benzotriazole adsorbed on amorphous SiO2 with 2.1 OSiMe3 and 2.1 OH per nm², coverage 0.69 per nm², intact; rev-vdW-DF2//r²SCAN+rVV10 (remark: not checked against measurements; distant slab atoms move, so it may depend on the cell's size; one small patch, and a learned potential made the glass; the surface is metastable, as it has a lower form); energy of adsorption, negative when adsorption is favorable -0.81 eV
the Σ33 (118)[1-10] symmetric tilt grain boundary in bcc Mo; DFT-r2SCAN (remark: not checked against measurements); work of separation 4.89 J/m²
gaseous Ag(CO), name: carbonylsilver; ωB97X-D3(BJ); ω_1 (harmonic, 3 modes in ascending order) 92 cm⁻¹; ω_2 (harmonic, 3 modes in ascending order) 164 cm⁻¹; ω_3 (harmonic, 3 modes in ascending order) 2198 cm⁻¹
aluminum [#225], Ti on one Al site paired with F displaced from the center of a second, vacant Al site, 108-site supercell, 4.97 Å apart, on lattice sites 3.99 Å apart, sharing no host neighbours, F beside 3 Al; PBEsol on rescaled r²SCAN geometries (remark: the same calculation in r2SCAN missed its lab check on indium's pairs in Cu and Ag; takes r2SCAN's k-mesh correction, which is too large for this functional; may include binding to the vacancy beside F; the interaction reaches far, so further shells and periodic images may matter; may not be converged with the k-mesh); binding energy (positive for attraction) 0.109 eV
LuNiP [P63/mmc], r2SCAN structure; LAK + Boltzmann transport with a constant relaxation time (remark: the same calculation in r2SCAN missed its lab check on Hall coefficients for a constant mean free path); ordinary Hall coefficient R_0 at 295 K in a weak field parallel to a (negative for electron-like carriers) -1.44 ×10⁻¹⁰ m³/C; low-field ordinary R_H (295 K, H ∥ c) 8.99 ×10⁻¹⁰ m³/C; ordinary ⟨R_H⟩ (295 K, B → 0, orientation average) 2.03 ×10⁻¹⁰ m³/C
4H-silicon carbide [#186], B_{Si}-V_{C} pair, 4H polytype, charge 0, spin 1/2, on the hexagonal site of C and the quasi-cubic site of Si, about Cs symmetry, nucleus: Si with 3 C at 1.88 to 1.93 Å, 3.11 Å from the atom with the most spin, mean of 2 alike; DFT-HSE06; Voronoi spin population of the atom 0.094 electrons; s contribution to the site's PAW-sphere spin magnetisation 0.006 electrons; net p-electron spin within the atom's projector augmented-wave sphere 0.021 electrons; d-orbital spin population in the atom's PAW sphere 0.009 electrons
amorphous In-Ga mixed oxide with a molar In-to-Ga ratio of 1:1, Ga atom (bonded to 4 O; 3.48 Å from the defect) at an O vacancy holding one H (charge +1; as H on metal; the missing O was bonded to 2 In and 2 Ga; nearest metals In at 2.2 Å, Ga at 2.4 Å, Ga at 2.4 Å, In at 2.8 Å and Ga at 3.4 Å); DFT-r2SCAN (remark: not checked against measurements; a learned potential made the glass; without the cell's charged background, about 0.2 eV higher per unit of positive charge; with the core hole its sign may differ); Ga 1s BE shift (initial state only) vs. mean Ga BE of the defect-free film 0.08 eV; change in the atom's initial-state Ga 1s binding energy on introducing the defect -0.01 eV
aqueous cleavage of the Si-N bond of Si(OPO(OH)2)(OH)2-NHSiH3 (a cluster model of nitride in phosphoric acid) by OH⁻, 3 further explicit waters, etchant at 1 mol/L, associative path; PBE0-D3(BJ)/SMD//B3LYP-D4 (remark: this method missed its lab check; ωB97M-V's Si-N barriers are far below those from measured etch rates); Gibbs free energy barrier at 25 °C (largest rise from the reactants or any preceding minimum) 62.4 kJ/mol; per-bond log10 TST rate (rate in s⁻¹) for 1 M etchant at T = 25 °C 1.9
rock-salt titanium carbide, substitutional vanadium on the Ti site; RPBE (remark: not checked against measurements); isotropic elastic dipole (positive for lattice expansion) -4.3 eV
the gas-phase dissociative electron attachment e⁻ + H2NO → HNO + H⁻; B2GP-PLYP-D3(BJ)//ωB97X-D3(BJ) (remark: not checked against measurements); thermodynamic threshold energy at 0 K 2.23 eV
BaPtSb [#187], r2SCAN structure; HSE06 + Boltzmann transport with a constant mean free path (remark: the same calculation in r2SCAN missed its lab check; without dispersion, so weakly bound layers or chains may lie too far apart; so anisotropic that a polycrystal's value can lie far from the mean); ordinary Hall coefficient R_0 at 295 K in a weak field parallel to a (negative for electron-like carriers) 7.56 ×10⁻¹⁰ m³/C; low-field ordinary R_H (295 K, H ∥ c) 5.76 ×10⁻¹⁰ m³/C; ordinary ⟨R_H⟩ (295 K, B → 0, orientation average) 6.96 ×10⁻¹⁰ m³/C
breakdown of Ir(CH2CHCH2)(CH2CHCH) already adsorbed on Al/Ir-terminated IrAl(110) into Ir(CH2CHCH2)* and CH2CHCH*; RPBE//rev-vdW-DF2; E_a from the adsorbed reactant 1.16 eV
gaseous IrH(CO), name: carbonylhydridoiridium; ωB97M-V//ωB97X-D3(BJ); Ir 5d character of the orbital vacated on vertical ionization 74 %; Ir 6s character of the orbital vacated on vertical ionization 24 %; rms radius of the hole orbital for vertical ionization 1.3 Å
non-crystalline In–Ga–Zn oxide with [In]:[Ga]:[Zn] = 4:2:3, nearest metal to an H on metal at an O vacancy holding two H (charge 0); HSE06 on r²SCAN geometries (remark: such values missed their lab check, which had only other elements; a learned potential made the glass); site-averaged magnitude of C_Q for ¹¹⁵In (8 sites with In in that position) 227 MHz; ¹¹⁵In C_Q magnitude (min. of 8 In sites) 77 MHz; upper end of the range of ¹¹⁵In C_Q magnitudes at 8 indium sites 319 MHz; 1σ variation over 8 In sites in the unsigned ¹¹⁵In NMR quadrupolar coupling C_Q 84 MHz
amorphous Si36O75H6 cell representing SiO2 with one OH per six silicon atoms, one HCl molecule, at one cell's bottleneck, in a ring of 10 Si and 10 O atoms, centred 2.24 Å from the nearest atom of the undisturbed glass, closest contact H to O 2.12 Å; rev-vdW-DF2 on r²SCAN+rVV10 geometries (remark: not checked against measurements; the glass is a bond-switching model); percolation barrier for permeation through the glass, measured from the free gas 0.57 eV; E_a for diffusion (highest transition state on the easiest route through the glass vs. the most stable site) 0.96 eV
tantalum [#229], step running along the [1-10] direction on the (110) facet, unreconstructed, one layer high, from the vicinal (7 7 -2) surface with terraces 11.5 Å wide; RPBE on rescaled PBEsol geometries (remark: such dipoles came out smaller than the few measured ones); step dipole per period along the edge (positive values lower the work function) 0.635 D